BaNb3Te3 (P21/m)
functional: r2SCAN+rVV10
smallest niobium–niobium separation d$_{min}$: 2.66 Å
minimum Nb–Te interatomic distance: 2.89 Å
minimum Ba–Te interatomic distance: 3.53 Å

barium manganese oxide Ba$_{2}$MnO$_{4}$ (Pna2$_{1}$)
functional: r2SCAN+U
minimum Mn–O interatomic distance: 1.76 Å
minimum Ba–O interatomic distance: 2.62 Å

ordered ScAs$_{0.5}$P$_{0.5}$ (R$\bar{3}$m)
functional: r2SCAN meta-GGA
minimum Sc–P interatomic distance: 2.67 Å
minimum Sc–As interatomic distance: 2.73 Å

Y$_{2}$Co$_{2}$GeC (Immm)
functional: r2SCAN meta-GGA
minimum Co–C interatomic distance: 1.76 Å
minimum Co–Ge interatomic distance: 2.33 Å
minimum Y–C interatomic distance: 2.54 Å

hafnium cobalt antimonide Hf$_{6}$CoSb$_{2}$ (P$\bar{6}$2m)
functional: r2SCAN meta-GGA
minimum Hf–Co interatomic distance: 2.56 Å
minimum Hf–Sb interatomic distance: 2.96 Å

potassium mercury fluoride K$_{2}$Hg$_{2}$F$_{7}$ (Cmmm)
functional: r2SCAN meta-GGA
minimum Hg–F interatomic distance: 2.29 Å
minimum K–F interatomic distance: 2.54 Å

V$_{6}$SiC$_{3}$ (P2$_{1}$/m)
functional: r2SCAN meta-GGA
minimum V–C interatomic distance: 2.02 Å
minimum V–Si interatomic distance: 2.39 Å

Na2NpSnS4 (P2/m)
functional: r2SCAN meta-GGA
minimum Np–S interatomic distance: 2.66 Å
minimum Sn–S interatomic distance: 2.86 Å
minimum Na–S interatomic distance: 2.89 Å

lithium cerium silver sulfide Li$_{3}$Ce$_{2}$AgS$_{6}$ (C2/m)
functional: r2SCAN meta-GGA
minimum Li–S interatomic distance: 2.51 Å
minimum Ce–S interatomic distance: 2.57 Å
minimum Ag–S interatomic distance: 2.74 Å

MnIr$_{3}$Al$_{2}$ intermetallic (P$\bar{3}$m1)
functional: r2SCAN meta-GGA
minimum Ir–Al interatomic distance: 2.58 Å
minimum Mn–Ir interatomic distance: 2.61 Å

calcium niobium boride CaNbB$_{4}$ (P6/mmm)
functional: r2SCAN meta-GGA
smallest boron–boron separation d$_{min}$: 1.80 Å
minimum Nb–B interatomic distance: 2.46 Å
minimum Ca–B interatomic distance: 2.74 Å

potassium erbium bismuth telluride K$_{3}$Er$_{2}$BiTe$_{6}$ (C2/m)
functional: r2SCAN+rVV10
minimum Er–Te interatomic distance: 3.07 Å
minimum Bi–Te interatomic distance: 3.13 Å
minimum K–Te interatomic distance: 3.45 Å